GeC, atomically thin sheet, two layers, turned 180°, C over Ge
functional: rev-vdW-DF2
adhesion energy between the two layers: 0.307 J/m²

In2SeS, atomically thin sheet, two layers, turned 180°, Se over In
functional: PET-MAD-S 1.6+D3(BJ) (machine-learned potential)
adhesion energy between the two layers: 0.299 J/m²

InS, atomically thin sheet, two layers, turned 180°, S over In
functional: PET-OMat-S+D3(BJ) (machine-learned potential)
adhesion energy between the two layers: 0.292 J/m²

ZnSnSe2, atomically thin sheet, two layers, parallel, Se over Zn
functional: DFT-LDA
adhesion energy between the two layers: 0.272 J/m²